DFT results

## Ta-W compound TaW₃ (space group Immm), (010) face, slab thickness = 9.0 Å
HISS results
remark: doubtful: it includes the strain energy of another functional's geometry
surface energy per unit area: 3.80 J/m^2

## ordered ZnSiAs₁.₅Sb₀.₅ (space group C2), Sn replacing Sb, 1 in every 4 substituted
mBJ results
remark: doubtful
net spin magnetisation per cell: 0.104 μB
highest spin magnetic moment among all atomic sites: 0.032 μB

## Rh-Pt-Ni-Al compound RhPt₂Ni₂Al₅ (space group P4/mmm), (110) face, slab thickness = 8.3 Å
PBEsol results
surface energy per unit area: 1.58 J/m^2

## Te (space group Pm3̄m), (001) face, slab thickness = 9.7 Å
PBEsol results
surface energy per unit area: 0.23 J/m^2

## La₅Sb₃ (lanthanum antimonide) (space group P6₃/mcm), Bi replacing Sb, 1 in every 12 substituted
PBEsol results
lattice constant a: 9.469 Å
lattice constant c: 6.535 Å
doped-site bond distance d_avg, averaged over the 9 nearest neighbours: 3.389 Å
atomic volume change ΔΩ/Ω0: 0.385 %

## Nb-Mo compound Nb₄Mo (space group I4/m), (110) face, slab thickness = 10.3 Å
r2SCAN results
average distance from each atom to its closest neighbor: 2.711 Å
z_max − z_min of the slab's atomic positions: 8.844 Å
min. internuclear distance: 2.585 Å

## ordered HfTa₀.₅Nb₁.₅N₃ (space group P3m1), neutral N vacancy (site 3 of 6), 48-atom supercell
HSE06 results
density of states N(E) averaged over approximately EF ± 0.4 eV: 0.203 states/eV per atom

## ordered Ba₀.₅Ca₀.₅RuO₄ (space group R3̄), neutral O vacancy (3-fold site), 36-atom supercell
HSE06 results
calculated largest Eg near the Fermi energy: 2.294 eV
calculated energy separation between the highest filled and lowest empty states: 2.294 eV
net spin magnetisation per cell: 12 μB
highest spin magnetic moment among all atomic sites: 1.024 μB

## PbO₂ (lead oxide), (010) film, approximately 15 Å thick
BEEF-vdW results
calculated smallest valence-to-conduction band gap at the same k-point: 0.276 eV

## Ti-Nb-Mo compound TiNb₂Mo₅ (space group I4/mmm), Cr replacing Mo (next to 2 Mo, 4 Nb and 2 Ti), 5% Cr doping
PBEsol results
remark: doubtful: the k-mesh, or the interpolation on it, may be too coarse
density of states N(E) averaged over approximately EF ± 0.4 eV: 0.783 states/eV per atom

## CrGeO₄ (space group I4₁md), (110) face, slab thickness = 8.8 Å
r2SCAN results
total magnetic moment per atom: 0.33 μB per atom

## ZrS₂I₂ (space group C2/m)
rVV10 results
lowest zone-center optical phonon frequency (negative if imaginary): 50.81 cm^-1